First-principles data

Task: estimate the r2SCAN with HSE06 band edges result for a vacant Ba site (Va_Ba) in Ba2AgSi3 [No. 70] (16g (0.12, 0.12, 0.0)).
Answer: acceptor ionization energy (0/1-) 0.01 eV, E_c − ε(0/1-) 0.16 eV, ε(1-/2-) − E_v 0.04 eV and E_c − ε(1-/2-) 0.13 eV

Q: What does r2SCAN+rVV10 give for the BiSb3S6(10-1) surface [No. 11] (S-terminated, with Sb and S beneath, from the bulk band edges)?
A: The IP is 5.61 eV.

Task: estimate the r2SCAN result for the C1b MnAuSb(110) surface (MnAuSb-terminated, with MnAuSb beneath).
Answer: isotropic surface stress f (tensile positive) 0.1 N/m

Q: What does r2SCAN give for the NdCuIn(0001) surface [No. 189] (Nd3Cu-terminated, with Cu2In3 beneath)?
A: The vacuum work function is 2.81 eV.

Q: What does r2SCAN give for the half-Heusler MgPdSb(100) surface [No. 216] (MgSb-terminated, with Pd beneath)?
A: The vacuum work function is 4.15 eV.

Q: What does RPA+ on r2SCAN's orbitals give for C_i diffusion in hexagonal La2O3 (doubly negative) (remark: this method missed its lab check)?
A: The activation energy for migration in the (0 0 1) plane is 1.61 eV.

Task: estimate the r2SCAN result for Ar_i diffusion in 4H-SiC [No. 186] (net charge 0) (remark: At the highest saddle the closed shell isn't the lowest electronic state).
Answer: (0 0 1) in-plane migration barrier 2.15 eV and upper-bound estimate of the three-dimensional migration energy barrier 3.19 eV

Task: estimate the r2SCAN with HSE06 band edges result for a vacant Rh site (Va_Rh) in arsenopyrite-type RhSb2 (remark: further charges may be stable).
Answer: acceptor ionization energy (0/1-) 0.00 eV and E_c − ε(0/1-) 0.11 eV

Task: estimate the r2SCAN+rVV10 result for the ordered Mg0.5Cd0.5Te(100) surface [No. 26] (CdTe-terminated, with MgTe beneath, from the bulk band edges).
Answer: IP 5.88 eV

Task: estimate the HSE06 result for vacancy-mediated S diffusion on the O sublattice in monoclinic ZrO2 [No. 14] (net charge 0) (remark: In HSE06, in the smaller cell, the end of a hop relaxed to below the form that HSE06's barrier counts from, so that barrier may be too low by about 0.1 eV).
Answer: migration energy (E_m) parallel to [0 1 0] 2.60 eV

Task: estimate the r2SCAN result for ZnPt3O6 [No. 65].
Answer: enthalpy of formation -0.85 eV/atom

Task: estimate the r2SCAN with HSE06 band edges result for a H interstitial defect (H_i) in Cd3SiO5 [No. 129] (under the most favorable growth conditions for the defect).
Answer: formation energy E_f of the defect with charge +1 for a Fermi level at the top of the valence band -2.06 eV and formation energy E_f of the defect with charge 0 for a Fermi level at the top of the valence band 0.44 eV

Task: estimate the r2SCAN+rVV10 result for a randomly mixed alloy of Sn(S0.9445Te0.0555)2 [No. 164].
Answer: average volume per atom 23.8 Å^3/atom

Q: What does r2SCAN with HSE06 band edges give for Y on Sr's site in SrCrO4 [I41/a] (in the growth that favours it most) (remark: further charges may be stable)?
A: The formation energy E_f of the defect with charge +1 for a Fermi level at the top of the valence band is -2.38 eV and the formation energy E_f of the defect with charge 0 for a Fermi level at the top of the valence band is 0.46 eV.

Task: estimate the r2SCAN result for the CuSeO4(120) surface [No. 11] (O-terminated, with O beneath).
Answer: out-of-plane displacement of outer oxygen atoms (positive away from the slab centre) 0.08 Å

Q: What does r2SCAN+rVV10 give for cristobalite-like GeSe2 [I-42d]?
A: The average volume per atom is 27.0 Å^3/atom.

Task: estimate the r2SCAN with HSE06 band edges result for Sb on the Sn site (Sb_Sn) in dolomite-type MgSn(BO3)2.
Answer: zero-phonon line energy E_ZPL for capture of a hole by the defect with charge -1 3.94 eV, lattice reorganization energy λ (h⁺ capture, initial q = -1) 1.24 eV, average phonon energy for hole capture in charge state -1 82 meV, Huang–Rhys factor S (lower bound, hole capture, q = -1) 15.1, classical energy barrier for hole capture by multiphonon emission at charge -1 1.46 eV and peak photon energy emitted if hole capture by the -1 charge state is radiative 2.70 eV

Q: What does r2SCAN give for the Fe2Co3Ge(01-12) surface [No. 164] (Fe2Co3Ge-terminated, with Fe2Co3Ge beneath)?
A: The vacuum work function is 4.79 eV.

Q: What does r2SCAN+rVV10 with HSE06 band edges give for C3H4BN2Cl3 [No. 2]?
A: The Fermi-level limit for hole doping measured upward from the top of the valence band is 0.97 eV and the n-type pinning energy below the conduction band minimum is 1.99 eV.

Task: estimate the HSE06 result for F on the O site (F_O) in Na4Pt3TiO8 [No. 12] (crystallographic position 8j, x/a = 0.04, y/b = 0.26, z/c = 0.32).
Answer: ε(1+/0) − E_v 1.14 eV, donor ionization energy (1+/0) 1.02 eV, acceptor ionization energy (0/1-) 1.23 eV and E_c − ε(0/1-) 0.94 eV

Task: estimate the r2SCAN+U result for a randomly mixed alloy of Mo0.75V0.25O2 [No. 136].
Answer: enthalpy of formation -2.14 eV/atom

Q: What does HSE06 give for a Si–Ta defect pair (Si_Hf–Ta_Hf) in m-HfO2 (remark: some electrons of Si_Hf–Ta_Hf(-3) may be the host's own; some electrons of Si_Hf(-2) may be the host's own)?
A: The pairing energy (energy cost of separating the pair) for Si_Hf^2- + Ta_Hf^1- ⇌ (Si_Hf-Ta_Hf)^3- is -0.18 eV.

Task: estimate the r2SCAN+rVV10 with HSE06 band edges result for a Mg-on-K antisite defect (Mg_K) in ordered KMgAs0.5P0.5 [No. 99] (Wyckoff position 1b at (0.5, 0.5, 0.28)).
Answer: N_unpaired (q = +1) 0.00, N_unpaired (q = 0) 1 and N_unpaired (q = -1) 0.00

Task: estimate the r2SCAN+U+rVV10 result for the Mn(H2PO4)2·2H2O(011) surface [No. 14] (terminated by half a layer of H4O2, with O, PO, H, HO, O, half a layer of H4O2 and H beneath).
Answer: out-of-plane displacement of outer oxygen atoms (positive away from the slab centre) -0.78 Å

Q: What does r2SCAN with HSE06 band edges give for a vacant S site (Va_S) in Ag4HgGe2S7 [No. 9] (4a site at x = 0.39, y = 0.19, z = 0.61, growth conditions giving the lowest defect formation energy) (remark: further charges may be stable)?
A: The defect formation enthalpy with the Fermi energy at midgap is 0.91 eV.

Q: What does r2SCAN give for the antiperovskite Sc3InC(110) surface [No. 221] (terminated by 2 Sc, with ScInC beneath and, on the other side, ScInC-terminated, with 2 Sc beneath)?
A: The mean specific surface energy is 2.23 J/m^2 and the mean direction-averaged surface stress (tensile positive) is 0.8 N/m.

Q: What does HSE06 give for a F–vacancy defect pair (F_S–Va_Mo) in molybdenite (MoS2) [No. 194] (remark: v_Mo(-3) may not be converged)?
A: The pairing energy (energy cost of separating the pair) for E_F at the CBM is 2.13 eV.

Q: What does r2SCAN with HSE06 band edges give for a vacant La site (Va_La) in La2Ta3O8S2 [No. 58] (4g site at (0.21, 0.34, 0), under growth conditions most favorable to the defect)?
A: The defect formation enthalpy with the Fermi energy at midgap is 0.24 eV.

Task: estimate the r2SCAN+rVV10 result for the Cu2SiTe3(010) surface [No. 9] (terminated by half a layer of Cu2Te2, with CuSiTe2 beneath).
Answer: theoretical band gap at the surface 0.40 eV

Task: estimate the DD-RSH-CAM result for Sn on In's site in Sc2In4O9 [P-3c1] (site 4d at 1/3 2/3 0.31).
Answer: ε(1+/0) − E_v 5.03 eV and donor ionization energy (1+/0) 0.02 eV

Q: What does DD-RSH-CAM give for N on the Se site (N_Se) in La3CuGeSe7 [No. 173] (Wyckoff position 6c at (0.1, 0.58, 0.26))?
A: The ε(1+/0) − E_v is 0.57 eV, the donor ionization energy (1+/0) is 1.88 eV, the acceptor ionization energy (0/1-) is 0.79 eV and the E_c − ε(0/1-) is 1.65 eV.

Q: What does HSE06 give for the ordered Ge0.4375Si0.5625(1-20) surface [No. 1] (Ge4Si4-terminated, with Ge3Si5 beneath, from the bulk band edges)?
A: The IP is 5.00 eV.